First-principles data

When CaW₂Si₂C [P4/mmm] is calculated with r2SCAN, the NN W–C separation is 2.09 Å, the shortest Si–Si distance is 2.39 Å and the NN Ca–C separation is 2.72 Å.

When RbK₂YI₆ [R3] is calculated with r2SCAN+rVV10, the NN Y–I separation is 3.04 Å, the NN K–I separation is 3.43 Å and the NN Rb–I separation is 3.51 Å.

When YSc₃Ni₄ [R3̄m] is calculated with r2SCAN, the NN Sc–Ni separation is 2.58 Å and the NN Y–Ni separation is 2.86 Å.

When Rb₂TlRhF₆ [Fm3̄m] is calculated with r2SCAN, the NN Rh–F separation is 1.99 Å, the NN Tl–F separation is 2.56 Å and the NN Rb–F separation is 3.23 Å.